Formula; Case; Theory; Remark; (+2/+1) charge transition level above the VBM of amorphous In3GaZn2O8 [eV]; E_c − E(+2/+1), amorphous In3GaZn2O8 [eV]; (+2/+1) charge transition level above the VBM of amorphous HfO2 [eV]; E_c − E(+2/+1), amorphous HfO2 [eV]; (+1/0) charge transition level above the VBM of amorphous In3GaZn2O8 [eV]; E_c − E(+1/0), amorphous In3GaZn2O8 [eV]
interstitial O near the a-HfO2/a-In3GaZn2O8 interface; layer: amorphous HfO2, distance from interface 1: 2.8 Å, bonded atoms: 3 Hf + 1 O (charge +2), 3 Hf (charge -2); HSE06 hybrid DFT; "one site in one model; one charge is only metastable; the glass itself may hold the carrier; the defect moves or rebonds away from this site; a charge may be bound only by the small cell; this method missed its lab check"; -0.20; 2.46; 0.25; 5.31; -0.36; 2.63